Calculated properties

amorphous GaZnO_x (Ga/Zn = 1/2), Zn atom (with a share of the trapped electrons; neighbours O at 1.96, 2.00 and 2.17 Å; nearest metal Ga at 2.47 Å; 1.97 Å from the defect) at an O vacancy (charge 0; the missing O was bonded to 1 Ga and 3 Zn; nearest metals Ga at 1.4 Å, Zn at 2.0 Å, Zn at 2.4 Å, Zn at 2.5 Å and Ga at 3.4 Å)
functional: r2SCAN ΔSCF
remark: not checked against measurements; a learned potential made the glass; includes a lasting rearrangement of the glass
Zn 2p core-level shift (CLS) from the mean Zn binding energy in the pristine film: -0.20 eV

a-HfO2/a-InGaZn4O7 stack, Zn atom (bonded to 3 O at 1.94 to 2.10 Å and 1 Zn at 2.61 Å; 1.7 Å from the defect's centre; 2.6 Å into the amorphous InGaZn4O7 from the interface) at an O vacancy (charge 0; 2.7 Å into the amorphous InGaZn4O7 from the interface) in a stack
functional: r2SCAN ΔSCF on HSE06 geometries
remark: atoms' shifts narrowly missed their lab check; one small model of the interface
Zn 2p core-level shift relative to the same atom in the defect-free structure: 0.13 eV

ZnSe, Sc incorporated on the Zn sublattice (ScZn), charge +1, atom: Zn with 4 Se at 2.43 to 2.50 Å, 4.1 Å from the defect
functional: HSE06 ΔSCF on r2SCAN geometries
remark: such values missed their lab check, which had only other elements
Zn 2p BE shift vs. pristine crystal: 0.40 eV

amorphous InGaZnO_x (In/Ga/Zn molar ratio 1/3/6), Zn atom (neighbours O at 1.93, 2.00 and 2.01 Å; H at 1.64 Å; nearest metal Zn at 2.93 Å; 1.64 Å from the defect) at an O vacancy holding one H (charge +1; as H on metal; the missing O was bonded to 4 Zn; nearest metals Zn at 1.8 Å, Zn at 2.1 Å, Zn at 2.7 Å, Zn at 2.8 Å and Ga at 3.5 Å)
functional: LAK ΔSCF on r2SCAN geometries
remark: not checked against measurements; a learned potential made the glass; without the cell's charged background, about 0.2 eV higher per unit of positive charge
Zn 2p core-level shift (CLS) from the mean Zn binding energy in the pristine film: 0.24 eV

amorphous Ga-Zn oxide (Ga:Zn = 1:1), Zn atom (neighbours O at 1.94, 1.95 and 2.15 Å; H at 1.62 Å; nearest metal Zn at 2.78 Å; 1.62 Å from the defect) at an O vacancy with one H 2.2 Å away (charge -1; as H on metal; the missing O was bonded to 2 Ga and 2 Zn; the metals nearest to the vacant site are Ga at 1.4 Å, Ga at 1.6 Å, Zn at 2.1 Å, Zn at 2.6 Å and Zn at 2.7 Å)
functional: HSE06 ΔSCF on r2SCAN geometries
remark: not checked against measurements; a learned potential made the glass; metals trap two of the electrons; without the cell's charged background, about 0.2 eV higher per unit of positive charge
Zn 2p core-level shift (CLS) from the mean Zn binding energy in the pristine film: -0.22 eV

amorphous InGaZnO_x (In/Ga/Zn molar ratio 5/1/3), Zn atom (neighbours O at 1.95, 1.99, 2.01 and 2.01 Å; nearest metal In at 3.07 Å; 2.89 Å from the defect) at an O vacancy (charge +2; the missing O was bonded to 2 In and 1 Ga; nearest metals In at 1.4 Å, In at 2.5 Å, Zn at 2.9 Å, Ga at 3.0 Å and Zn at 3.3 Å)
functional: LAK ΔSCF on r2SCAN geometries
remark: not checked against measurements; a learned potential made the glass; includes a lasting rearrangement of the glass; without the cell's charged background, about 0.2 eV higher per unit of positive charge
Zn 2p core-level shift (CLS) from the mean Zn binding energy in the pristine film: -0.21 eV

amorphous GaZnO_x (Ga/Zn = 1/5), Zn atom (neighbours O at 1.90, 1.92, 2.00 and 2.19 Å; nearest metal Ga at 3.06 Å; 2.63 Å from the defect) at interstitial H (charge +1; as a hydroxyl; nearest metals Zn at 2.4 Å, Ga at 2.5 Å, Zn at 2.6 Å, Ga at 2.6 Å and Zn at 2.8 Å)
functional: r2SCAN ΔSCF
remark: not checked against measurements; a learned potential made the glass; without the cell's charged background, about 0.2 eV higher per unit of positive charge
Zn 2p core-level shift (CLS) from the mean Zn binding energy in the pristine film: 0.48 eV

amorphous InGaZnO_x (In/Ga/Zn molar ratio 5/1/6), Zn atom (with a share of the trapped electrons; neighbours O at 1.99, 2.06 and 2.17 Å; nearest metal Zn at 2.43 Å; 1.6 Å from the defect) at an O vacancy with one H 2.4 Å away (charge -1; as H on metal; the missing O was bonded to 1 In and 2 Zn; the metals nearest to the vacant site are Zn at 1.5 Å, Zn at 1.6 Å, In at 2.4 Å, Zn at 2.8 Å and Zn at 2.9 Å)
functional: LAK ΔSCF on r2SCAN geometries
remark: not checked against measurements; a learned potential made the glass; it may ionize in a larger cell; metals trap two of the electrons, and in HSE06 such forms are almost never as stable as charge +1; without the cell's charged background, about 0.2 eV higher per unit of positive charge
Zn 2p core-level shift (CLS) from the mean Zn binding energy in the pristine film: -0.17 eV

a-Al2O3/a-In3GaZn2O8 stack, Zn atom (bonded to 4 O at 1.91 to 2.05 Å; 1.7 Å from the defect's centre; 5.2 Å into the amorphous In3GaZn2O8 from the interface) at an O vacancy (charge +2; 5.2 Å into the amorphous In3GaZn2O8 from the interface) in a stack
functional: r2SCAN ΔSCF on HSE06 geometries
remark: atoms' shifts narrowly missed their lab check; one small model of the interface; includes a wider rearrangement of the stack
Zn 2p core-level shift relative to the same atom in the defect-free structure: 0.58 eV

amorphous In-Zn oxide (In:Zn = 1:5), Zn atom (neighbours O at 1.97, 1.98 and 2.01 Å; H at 1.64 Å; nearest metal Zn at 2.93 Å; 1.64 Å from the defect) at an O vacancy holding one H (charge -1; as H on metal; the missing O was bonded to 2 In and 2 Zn; nearest metals Zn at 1.8 Å, Zn at 2.0 Å, In at 2.3 Å, In at 2.7 Å and Zn at 3.4 Å)
functional: HSE06 ΔSCF on r2SCAN geometries
remark: not checked against measurements; a learned potential made the glass; it may ionize in a larger cell; metals trap two of the electrons, and in HSE06 such forms are almost never as stable as charge +1; without the cell's charged background, about 0.2 eV higher per unit of positive charge
Zn 2p core-level shift (CLS) from the mean Zn binding energy in the pristine film: 0.02 eV